Simulation summary

a calculation of effective masses (r2SCAN on HSE06's structure, without spin-orbit coupling) predicts that Ba3Al3N5 (space group #2) has an energy of the lowest opposite-spin conduction state above the conduction band minimum of 0.00 eV, an interband spacing to the next-higher band at the electron band edge of 0.68 eV, a closest approach in energy of the top valence band to the next lower band around the VBM of 0.06 eV, a smallest principal effective mass of holes of 0.82 mₑ, a maximum eigenvalue of the hole effective-mass tensor of 7.88 mₑ and an abs(Ev↑ − Ev↓) of 0.00 eV.